Calculated properties

the first transition state in the aqueous cleavage of the Sn-O bond of Sn(OH)3-OSi(OH)3 (a cluster model of a silicate of Sn) by HF with H3O⁺ (3 further explicit waters, etchant at 1 mol/L, its parts already together, a path on which the metal first binds the new group; at this point: Sn-F forms) was studied in ωB97M-V/SMD//B3LYP-D4, where its Sn-O Wiberg bond order (bond to the leaving group) equals 0.62, its intrinsic atomic orbital charge on the central Sn equals 1.99 e, its intrinsic atomic orbital charge on the leaving O equals -1.02 e and its Sn-F Wiberg bond order (forming bond) equals 0.12.
Within ωB97M-V/SMD//B3LYP-D4, TS2 for Sn–O bond cleavage in Sn(OH)$_{3}$-OSn(OH)$_{3}$ (SnO$_{2}$ cluster model) by aqueous HF$_{2}$⁻ (no further explicit waters, etchant at 1 mol/L, a path on which the metal first binds the new group; at this point: Sn-O breaks and H transfer) is found to have a Sn-O Wiberg bond order (bond to the leaving group) of 0.05, an intrinsic atomic orbital charge on the central Sn of 2.05 e and an intrinsic atomic orbital charge on the leaving O of -0.91 e.